BaSrZr2O6 (space group Amm2) (+2% biaxial strain in the (001) plane) was studied in MACE-MPA-0 (machine-learned potential), where its ΔE vs. the undeformed cell equals 10.08 meV atom⁻¹ and its mean in-plane stress σ∥ (positive = tensile) equals 5.182 GPa.
Within r²SCAN+rVV10, C7PbSi6 (space group No. 160) is found to have an electron effective mass of 0.38 m_0.
Within rev-vdW-DF2, SSeTa (space group No. 186) (at 1 gigapascals) is found to have a D(E) averaged from about 0.2 eV below to about 0.2 eV above EF of 0.828 states/eV per atom.
Within TPSS, L12 MgAg3 (space group Pm-3m) (+1% biaxial strain in the (001) plane) is found to have a computed band gap Eg of 0.0 eV.
Within PBE, BiFe2O6Sb (space group No. 8) (-2% biaxial strain parallel to (100)) is found to have a magnetic moment of 1.0 μB/atom.
Hf2N3Ti (space group No. 164) was studied in revPBE, where its D(E) averaged from about 0.2 eV below to about 0.2 eV above EF equals 0.348 states/eV per atom.
Within PBE, ordered Ga0.5Al0.5 (space group No. 166) (+3% (10-10) biaxial strain, out-of-plane dimension fixed) (remark: doubtful) is found to have a ΔE vs. the undeformed cell of 11.16 meV atom⁻¹.
Within PET-OMat-S (machine-learned potential), stannite Cu2S4SnZn (+2.25% biaxial strain parallel to (110)) is found to have a ΔE vs. the undeformed cell of 7.982 meV atom⁻¹ and a mean in-plane stress σ∥ (positive = tensile) of 2.741 GPa.
Within PW91, a sheet of ZnSn3O4 (remark: doubtful) is found to have an E_vac − E_CBM of 2.8 eV.
Within PBEsol, S4Sc2Zn thiospinel is found to have a harmonic average of the effective mass of holes over crystal directions of 0.392 m_0.
ordered TiSi0.5Ge0.5 (space group No. 11) (-0.5% biaxial strain parallel to (001)) was studied in PBEsol, where its distance from Si to its farthest first-shell neighbor equals 2.837 Å and its ε⊥ (normal to the (001) plane) equals 0.473 %.
Bi2O3 (space group No. 227) was studied in r²SCAN+D3(BJ), where its computed minimum direct energy gap equals 3.039 eV. When Bi2O3 (β, tetragonal, P-421c) is measured, the band gap is 2.58 eV.
Within PBEsol, Al5P2As3 (space group R3m) (on the lattice of Ga5P2As3) is found to have an average nearest-neighbor distance of 2.398 Å and a ⟨d⟩ from the Al site to its 4 NNs of 2.412 Å.
Al2Co6Mn3Sb (space group No. 164) was studied in PBE (remark: doubtful: the average over energy may be far from the value at the Fermi level itself, and can even change the other way), where its spin polarisation of the electronic states near the Fermi level equals 64.51 %.
Within PBE+D3(BJ), MoS4Ta (space group No. 187) (-1% biaxial strain parallel to (0001)) is found to have an ε⊥ (normal to the (0001) plane) of 0.269 %.
CdPSe3 (space group No. 148) (-1% biaxial strain parallel to (0001)) was studied in rev-vdW-DF2, where its ΔE vs. the undeformed cell equals 1.616 meV atom⁻¹ and its mean in-plane stress σ∥ (positive = tensile) equals -1.031 GPa.
BaCaHf2O6 (space group No. 225) was studied in PBE, where its electron effective mass equals 0.51 m_0.
Within PBE, MoN2V (space group No. 187) (uniaxial strain ε = +1% along [11-20]) is found to have a D(E) averaged from about 0.2 eV below to about 0.2 eV above EF of 0.498 states/eV per atom, a ⟨vF⟩ of 4.036 10⁵ m/s, a ΔE vs. the undeformed cell of 1.507 meV atom⁻¹ and an applied uniaxial stress (σ > 0 for tension) of 5.416 GPa.
NiPtSi4Zr2 (space group No. 6) was studied in PBE, where its D(E) averaged from about 0.2 eV below to about 0.2 eV above EF equals 0.290 states/eV per atom.
Within PET-OMat-S (machine-learned potential), Ge2Pb3Se5 (space group No. 166) is found to have a formation energy from the elements of -0.4 eV per atom.
Within PET-OMat-S (machine-learned potential), Zr2Fe (space group I4/mcm) (+1.12% shear strain between [001] and [110]) is found to have a ΔE vs. the undeformed cell of 0.151 meV atom⁻¹ and a tangential stress of 0.208 GPa.
Within vdW-DF-C09, AgCuSe (space group No. 129) (uniaxial strain ε = +1% along [110]) (remark: doubtful) is found to have a D(E) averaged from about 0.2 eV below to about 0.2 eV above EF of 0.083 states/eV per atom.
Within HSE06@PBE, Ge3O8Zr (space group No. 21) is found to have a computed band gap Eg of 3.9 eV.
AlCSiTa (space group No. 160) was studied in PBE, where its volume equals 13 Å³ per atom.